DFT results

Cr4ZnGaC2 (space group P-6m2) by r2SCAN meta-GGA → ε_2 at 0.5 eV excluding the intraband (Drude) term 24, ε_2 at 0.75 eV excluding the intraband (Drude) term 31, ε_2 at 1 eV excluding the intraband (Drude) term 50, ε_2 at 1.25 eV excluding the intraband (Drude) term 42, ε_2 at 1.5 eV excluding the intraband (Drude) term 29, ε_2 at 2 eV excluding the intraband (Drude) term 19
Sr2CaLaS4 (space group P2/m) by r2SCAN+rVV10 → mean Sr Bader volume 18.6 Å³, mean Ca Bader volume 13.8 Å³, mean La Bader volume 22.1 Å³, mean S Bader volume 32.7 Å³